At the r2SCAN level, rhombohedral PdLi2TeO6 (space group R3, rhombohedral) shows an O 2p orbital occupancy per atom of 5.0 and a centroid of the occupied O 2p PDOS (E_VBM = 0) of -2.64 eV.

At the r2SCAN level, hexagonal PdBaKH3 (space group P6_3/mmc, hexagonal) shows a conduction-band density-of-states effective mass of 4.2 m_0, a Nc at room temperature of 2.2e+20 per cm³, an energy separation to the next conduction band of 0.00 eV, a mh of 0.97 m_0, an effective hole mass for density of states calculations of 1.4 m_0 and an effective DOS Nv (T = 300 K) of 4.3e+19 per cm³.